Simulation summary

Formula & Symmetry & System & Method & Result \\
\hline
rhombohedral AgYPo$_{2}$ & R-3m & - & LDA (VWN) & harmonic mean of the directional hole effective masses 0.151 m_0 \\
trigonal Hf$_{4}$SnS$_{3}$Se$_{7}$ & P3m1 & uniaxial [1-100] strain of +1.6% & r2SCAN+D3(BJ) & ΔE vs. the undeformed cell 2.295 meV per atom; applied uniaxial stress (σ > 0 for tension) 1.943 GPa \\
tetragonal Ba$_{2}$Ca$_{2}$PBiS & I4mm & - & MACE-MPA-0+D3(BJ) (machine-learned potential) & C$_{11}$ 90.52 GPa; C$_{12}$ 14.87 GPa; C$_{13}$ 10.97 GPa; C$_{33}$ 72.41 GPa; C$_{44}$ -113.8 GPa \\
tetragonal Sr$_{2}$PdH$_{4}$ (strontium palladium hydride) & I4/mmm & - & PET-MAD-S 1.6 (machine-learned potential) & formation energy from the elements -0.59 eV/atom \\